Computed values

PBEsol run on Sc5Ta6N12 (space group R-3m, #166) finished: net magnetic moment μ = 0.00 μ_B/atom
r2SCAN+rVV10 run on LiSrCaAlO4 (space group P21, #4) finished: shear modulus = 42 GPa, elastic modulus (E) = 111 GPa
r²SCAN run on VNiB3 (space group Cmcm, #63) finished: mean atomic volume = 7.8 Å^3/atom
r²SCAN run on Zn19S18 (space group P-4m2, #115), (102) face (remark: may be polar) finished: surface energy per unit area = 0.62 J/m²
r²SCAN run on ZnBeSe2 (space group Pm, #6), (210) face finished: surface energy per unit area = 0.39 J/m²
r²SCAN run on MgSnTaS6 (space group P312, #149), (0001) face finished: vacuum work function = 6.84 eV
PBEsol run on MgNiIr (space group Imma, #74) finished: shear modulus = 78 GPa, elastic modulus (E) = 204 GPa
r2SCAN+U+rVV10 run on Ni2VRe2AsO14 (space group P-31c, #163) finished: mean atomic volume = 12.1 Å^3/atom
r²SCAN run on La16NiAu23Al7At (space group P1, #1) finished: E_form = -0.83 eV atom⁻¹
r²SCAN run on RuIr2 (space group P-3m1) finished: average surface energy of the equilibrium crystal shape = 2.61 J/m², degree of flatness of the equilibrium particle shape = 1.16, elongation of the equilibrium morphology = 1, nanoparticle formation energy (size 5 nm) = 0.282 eV atom⁻¹
r²SCAN run on Fe3Au2Al2 (space group I4/mmm) finished: mean atomic volume = 13.9 Å^3/atom
a hydrogen-like model (on r2SCAN's band mass) run on ZnBeO2 (space group Pca21, #29), interstitial Au atom (remark: a hydrogen-like estimate) finished: donor level below the CBM = 0.08 eV
r²SCAN run on BaSc4Ti22Tc24 (space group P4/mmm, #123) finished: E_form = -0.45 eV atom⁻¹
r2SCAN+rVV10 run on SrCdGeS4 (space group Ama2, #40), (110) face, against: water finished: IE (semilocal DFT) = 6.48 eV, electron affinity χ from a semilocal functional = 3.84 eV
r²SCAN run on TiV2Ru2 (space group I4/mmm, #139), (103) face finished: vacuum work function = 4.07 eV
PBEsol run on W3Ir2ZnC (space group Fd-3m, #227) finished: E_form = -0.03 eV atom⁻¹
r2SCAN+rVV10 run on Mg7Hg6ReTe14 (space group R3) finished: shear modulus = 12 GPa, elastic modulus (E) = 33 GPa
r²SCAN run on Ta2ReFeAl2 (space group Cmcm) finished: density ρ = 12.14 g/cc, energy above the convex hull of competing phases = 79 meV per atom, E_coh = 6.20 eV atom⁻¹, electronic density of states at the Fermi level N(EF) = 0.57 per eV per atom
r2SCAN+rVV10 run on K2Ba5F12 (space group R-3m) finished: mean atomic volume = 20.1 Å^3/atom
r2SCAN+rVV10 run on Ba2FeS4 (space group Pnma, #62) finished: largest local moment = 3.09 Bohr magnetons, magnetic polarization J = 0.00 T, absolute DOS spin polarization at EF = 0.00 %, energy of the lowest non-ferromagnetic order relative to the ferromagnetic state = -25 meV per magnetic atom
a fit to the RPA's screening (on r2SCAN's bands) run on wurtzite GaSb (space group P63mc, #186) finished: inverse screening length μ = 1.16 Å⁻¹
r²SCAN run on ScZrTe4 (space group P2/m, #10) finished: E_form = -1.08 eV atom⁻¹
r²SCAN run on ReRu2Ir (space group Cmcm, #63), (110) face finished: vacuum work function = 4.91 eV
r²SCAN run on K5TeSe2 (space group I4/m) finished: shear modulus = 11 GPa, elastic modulus (E) = 28 GPa